Er$_5$Si$_3$ in No. 193
functional: r2SCAN
closest Er–Si contact distance: 2.87 Å

F$_8$OW$_2$ in No. 1
functional: r²SCAN+U+rVV10
pressure derivative of the band gap: -45.7 meV/GPa
calculated volumetric deformation potential of the energy gap: 0.97 eV
calculated change in the smallest direct energy gap per unit volumetric strain: 0.69 eV
slope of ln(magnetic moment) vs. ln(volume): 0.06
bulk modulus: 21.3 GPa

C$_3$Ge$_2$N$_3$V$_8$ in No. 164
functional: r2SCAN
magnetization M: 0.00 Bohr magnetons per atom

Ba$_3$GaGe$_3$ in No. 44
functional: r2SCAN
unscreened free-electron (Drude) plasma energy: 2.52 eV
minimum unscreened ħω_p over polarizations: 0.84 eV
lowest-energy plasmon: 10.80 eV
solar absorptivity of the opaque material: 58 %
visible transmittance T$_{vis}$ at a film thickness of 10 nm: 31 %
energy width ΔE of the hyperbolic window: 0.21 eV

C$_2$LuNaO$_6$ in No. 15
functional: HSE06
calculated E$_{gap}$: 6.68 eV

Co$_2$LiO$_4$ in No. 15
functional: r²SCAN+U
CBM effective mass: 8.70 m_e

Ba$_2$NpS$_6$Y in No. 14
functional: r²SCAN+rVV10
calculated E$_{gap}$: 0.78 eV

CsF$_6$IrTl in No. 149
functional: r2SCAN
splitting between the top valence band and the next same-spin band: 0.10 eV

C$_{12}$H$_8$CdI$_2$N$_4$O in No. 4
functional: r²SCAN+rVV10
atomic volume: 14.1 A^3/atom

IrRh$_5$Zn$_4$ in No. 123
functional: r2SCAN
energy width ΔE of the hyperbolic window: 0.00 eV
average interband ε₂ between 800 and 2500 nm: 61

Ta$_8$TiW$_2$ in No. 12
functional: r2SCAN
N(E$_F$) with SOC: 1.04 per eV per atom
atomisation energy per atom including spin-orbit effects: 7.29 eV per atom

La2GeSb in Cmcm, 121Sb Mössbauer spectrum
functional: r²SCAN+rVV10
isomeric shift of Sb referred to InSb: 0.98 mm/s
Sb Mössbauer quadrupole coupling constant e²qQ: -0.20 mm/s
V$_{zz}$ at the Sb nucleus: 0.45 ×10²¹ V/m²
η$_Q$(Sb): 0.13

Au$_2$Bi$_4$Pd in No. 166
functional: r²SCAN+rVV10
N(E$_F$) with SOC: 0.48 per eV per atom

AuBaSe$_3$Y in No. 11
functional: HSE06
calculated E$_{gap}$: 1.21 eV

AlAuLa in No. 187
functional: r2SCAN
lightness (L*): 75
a* value: -4
colour coordinate b*: 1
CIELAB chroma C*: 4

S$_2$SrTe in No. 15
functional: r²SCAN+rVV10
remark: elastically unstable
crystallographic density D$_x$: 4.13 g/cc